Computed values

Within RPBE, interstitial F in Co (P63/mmc) (ferromagnetic, another low site, F next to 4 Co, 1.49 Å from the nearest ideal Co site) is found to have a lowest of the three local vibrational mode energies of F (host atoms fixed) of 52 meV, a F LVM energy (middle of 3 modes, fixed host) of 52 meV and a vibrational quantum hν of F in a rigid host (stiffest of three modes) of 56 meV.